Computed values

Crystal & System & Method & Remark & Result \\
\hline
amorphous indium gallium oxide with an atomic In:Ga ratio of 1:2 & O atom (bonded to 1 In and 2 Ga at 1.82 to 2.11 Å), defect-free, quenched sample 4 & HSE06 on r2SCAN geometries & such values missed their lab check; a learned potential made the glass & ¹⁷O quadrupole coupling C_Q (eQV_zz/h) 5.84 MHz \\
amorphous multicomponent oxide with In, Ga and Zn cations in a mole ratio of 2:3:1 & O atom (bonded to 2 In and 1 Ga; 3.68 Å from the defect) at interstitial H (charge -1; as a hydroxyl; nearest metals In at 2.6 Å, Ga at 2.6 Å, In at 2.7 Å, Ga at 2.8 Å and In at 2.8 Å) & r2SCAN meta-GGA & such values missed their lab check; a learned potential made the glass; metals trap two of the electrons, and in HSE06 such forms are almost never as stable as charge +1; includes a lasting rearrangement of the glass & ¹⁷O quadrupole coupling C_Q (eQV_zz/h) 5.47 MHz; electric-field-gradient (EFG) asymmetry η 0.53 \\
amorphous Ga-Zn oxide (Ga:Zn = 2:1) & O atom (bonded to 2 Ga and 2 Zn; 3.64 Å from the defect) at interstitial H (charge -1; as a hydroxyl; nearest metals Ga at 2.5 Å, Zn at 2.5 Å, Ga at 2.5 Å, Ga at 2.7 Å and Ga at 2.8 Å) & LAK on r2SCAN geometries & such values missed their lab check; a learned potential made the glass; metals trap two of the electrons & ¹⁷O quadrupole coupling C_Q (eQV_zz/h) 2.63 MHz \\
amorphous indium gallium oxide with an atomic In:Ga ratio of 2:1 & O atom (bonded to 3 In; 3.15 Å from the defect) at an O vacancy holding one H (charge -1; as H on metal; the missing O was bonded to 2 In and 1 Ga; nearest metals Ga at 1.9 Å, In at 2.1 Å, In at 2.3 Å, In at 3.2 Å and Ga at 3.3 Å) & LAK on r2SCAN geometries & such values missed their lab check; a learned potential made the glass; metals trap two of the electrons, and in HSE06 such forms are almost never as stable as charge +1 & ¹⁷O quadrupole coupling C_Q (eQV_zz/h) 3.01 MHz \\
amorphous indium zinc oxide with an atomic In:Zn ratio of 5:1 & O atom (bonded to 3 In and 1 Zn; 2.61 Å from the defect) at an O vacancy (charge +2; the missing O was bonded to 2 In and 1 Zn; nearest metals Zn at 2.1 Å, In at 2.5 Å, In at 2.5 Å, Zn at 2.6 Å and In at 3.4 Å) & LAK on r2SCAN geometries & such values missed their lab check; a learned potential made the glass & ¹⁷O quadrupole coupling C_Q (eQV_zz/h) 1.65 MHz \\
amorphous-phase Ga$_{2}$O$_{3}$ & O atom (bonded to 3 Ga; 3.81 Å from the defect) at an O vacancy (charge +2; the missing O was bonded to 4 Ga; nearest metals Ga at 2.1 Å, Ga at 2.1 Å, Ga at 2.3 Å, Ga at 2.4 Å and Ga at 3.1 Å) & r2SCAN meta-GGA & such values missed their lab check; a learned potential made the glass & ¹⁷O quadrupole coupling C_Q (eQV_zz/h) 4.90 MHz; electric-field-gradient (EFG) asymmetry η 0.53 \\
amorphous In-Zn oxide (In:Zn = 2:1) & O atom (bonded to 3 In and 1 Zn; 3.17 Å from the defect) at an O vacancy (charge 0; the missing O was bonded to 3 In and 1 Zn; nearest metals In at 1.7 Å, In at 2.2 Å, Zn at 2.3 Å, In at 2.7 Å and Zn at 3.4 Å) & r2SCAN meta-GGA & such values missed their lab check; a learned potential made the glass; it may ionize in a larger cell & ¹⁷O quadrupole coupling C_Q (eQV_zz/h) -3.61 MHz; electric-field-gradient (EFG) asymmetry η 0.37 \\
amorphous indium gallium oxide with an atomic In:Ga ratio of 1:5 & O atom (bonded to 3 Ga; 1.46 Å from the defect) at an O vacancy (charge +2; the missing O was bonded to 3 Ga; nearest metals Ga at 1.7 Å, Ga at 2.1 Å, Ga at 2.2 Å, Ga at 2.5 Å and Ga at 3.3 Å) & HSE06 on r2SCAN geometries & such values missed their lab check; a learned potential made the glass & ¹⁷O quadrupole coupling C_Q (eQV_zz/h) 5.92 MHz \\
amorphous gallium zinc oxide with an atomic Ga:Zn ratio of 1:2 & O atom (bonded to 4 Zn at 1.94 to 2.05 Å), defect-free, quenched sample 7 & HSE06 on r2SCAN geometries & such values missed their lab check; a learned potential made the glass; the sign means little, as η is near 1 & ¹⁷O quadrupole coupling C_Q (eQV_zz/h) -3.02 MHz \\
amorphous multicomponent oxide with In, Ga and Zn cations in a mole ratio of 1:2:1 & O atom (bonded to 2 Ga and 1 Zn at 1.83 to 2.03 Å), defect-free, quenched sample 6 & HSE06 on r2SCAN geometries & such values missed their lab check; a learned potential made the glass & ¹⁷O quadrupole coupling C_Q (eQV_zz/h) 4.69 MHz \\
amorphous gallium zinc oxide with an atomic Ga:Zn ratio of 5:1 & O atom (bonded to 3 Ga; 3.21 Å from the defect) at an O vacancy (charge +2; the missing O was bonded to 3 Ga; nearest metals Ga at 1.7 Å, Ga at 2.4 Å, Ga at 2.7 Å, Ga at 2.9 Å and Ga at 3.2 Å) & r2SCAN meta-GGA & such values missed their lab check; a learned potential made the glass & ¹⁷O quadrupole coupling C_Q (eQV_zz/h) 4.98 MHz; electric-field-gradient (EFG) asymmetry η 0.49 \\
amorphous multicomponent oxide with In, Ga and Zn cations in a mole ratio of 2:1:3 & O atom (bonded to 1 In, 1 Ga and 2 Zn; 3.78 Å from the defect) at interstitial H (charge -1; as a hydroxyl; nearest metals Zn at 2.4 Å, Ga at 2.5 Å, Ga at 2.5 Å, Ga at 2.6 Å and Zn at 3.3 Å) & r2SCAN meta-GGA & such values missed their lab check; a learned potential made the glass; metals trap two of the electrons, and in HSE06 such forms are almost never as stable as charge +1; includes a lasting rearrangement of the glass; the sign means little, as η is near 1 & ¹⁷O quadrupole coupling C_Q (eQV_zz/h) -2.26 MHz; electric-field-gradient (EFG) asymmetry η 0.94 \\
amorphous In-Ga-Zn oxide (In:Ga:Zn = 3:2:1) & O atom (bonded to 2 In and 2 Ga; 3.85 Å from the defect) at an O vacancy holding one H (charge -1; as H on metal; the missing O was bonded to 2 In and 1 Ga; nearest metals Ga at 1.7 Å, In at 1.8 Å, In at 2.2 Å, Ga at 3.1 Å and Ga at 3.4 Å) & r2SCAN meta-GGA & such values missed their lab check; a learned potential made the glass; it may ionize in a larger cell; metals trap two of the electrons, and in HSE06 such forms are almost never as stable as charge +1 & ¹⁷O quadrupole coupling C_Q (eQV_zz/h) -2.05 MHz; electric-field-gradient (EFG) asymmetry η 0.59 \\
amorphous gallium zinc oxide with an atomic Ga:Zn ratio of 1:1 & O atom (bonded to 1 Ga and 2 Zn at 1.82 to 2.00 Å), defect-free, quenched sample 6 & r2SCAN meta-GGA & such values missed their lab check; a learned potential made the glass & ¹⁷O quadrupole coupling C_Q (eQV_zz/h) 5.41 MHz; electric-field-gradient (EFG) asymmetry η 0.85 \\
amorphous multicomponent oxide with In, Ga and Zn cations in a mole ratio of 1:4:1 & O atom (bonded to 3 Ga at 1.86 to 1.94 Å), defect-free, quenched sample 8 & r2SCAN meta-GGA & such values missed their lab check; a learned potential made the glass & ¹⁷O quadrupole coupling C_Q (eQV_zz/h) 5.33 MHz; electric-field-gradient (EFG) asymmetry η 0.48 \\
amorphous multicomponent oxide with In, Ga and Zn cations in a mole ratio of 3:1:1 & O atom (of a hydroxyl; neighbours Ga at 1.99 Å (which has 6 O), In at 2.21 Å (5 O), In at 2.51 Å (6 O); H at 0.982 Å; 0.98 Å from the defect) at interstitial H (charge +1; as a hydroxyl; nearest metals Ga at 2.4 Å, In at 2.6 Å, In at 2.7 Å, Zn at 2.8 Å and In at 3.0 Å) & HSE06 on r2SCAN geometries & such values missed their lab check; a learned potential made the glass; the sign means little, as η is near 1 & ¹⁷O quadrupole coupling C_Q (eQV_zz/h) 5.45 MHz; electric-field-gradient (EFG) asymmetry η 0.90 \\